rhombohedral intermetallic Ca2NiZn (R3m, no. 160) / r2SCAN+rVV10 / average QTAIM atomic volume of Ca: 24.6 Å^3 / average QTAIM atomic volume of Ni: 30.4 Å^3 / average QTAIM atomic volume of Zn: 25.7 Å^3
orthorhombic NH4Al(BH4)4 (ammonium aluminium borohydride) (Fddd, no. 70) / r2SCAN+rVV10 / average QTAIM atomic volume of N: 16.2 Å^3 / average QTAIM atomic volume of H: 9.0 Å^3 / average QTAIM atomic volume of Al: 4.0 Å^3 / average QTAIM atomic volume of B: 3.7 Å^3
tetragonal intermetallic Y4Rh3Cu (P4/mmm, no. 123) / r2SCAN / average QTAIM atomic volume of Y: 15.0 Å^3 / average QTAIM atomic volume of Rh: 26.5 Å^3 / average QTAIM atomic volume of Cu: 21.7 Å^3
orthorhombic sodium iron bromide NaFeBr4 (Pnma, no. 62) / r2SCAN+U+rVV10 / average QTAIM atomic volume of Na: 10.2 Å^3 / average QTAIM atomic volume of Fe: 12.2 Å^3 / average QTAIM atomic volume of Br: 40.3 Å^3
tetragonal intermetallic NiPd4In5 (P4/mmm, no. 123) / r2SCAN / average QTAIM atomic volume of Ni: 14.2 Å^3 / average QTAIM atomic volume of Pd: 18.4 Å^3 / average QTAIM atomic volume of In: 16.4 Å^3
orthorhombic intermetallic CaInGa3 (Pmn2_1, no. 31) / r2SCAN / average QTAIM atomic volume of Ca: 14.6 Å^3 / average QTAIM atomic volume of In: 27.1 Å^3 / average QTAIM atomic volume of Ga: 23.0 Å^3
trigonal barium chromium vanadium oxide BaCrV2O8 (P-3m1, no. 164) / r2SCAN+U / average QTAIM atomic volume of Ba: 24.2 Å^3 / average QTAIM atomic volume of Cr: 6.6 Å^3 / average QTAIM atomic volume of V: 7.7 Å^3 / average QTAIM atomic volume of O: 16.3 Å^3
tetragonal intermetallic La2YIn3 (P4/mmm, no. 123) / r2SCAN / average QTAIM atomic volume of La: 26.4 Å^3 / average QTAIM atomic volume of Y: 18.6 Å^3 / average QTAIM atomic volume of In: 35.1 Å^3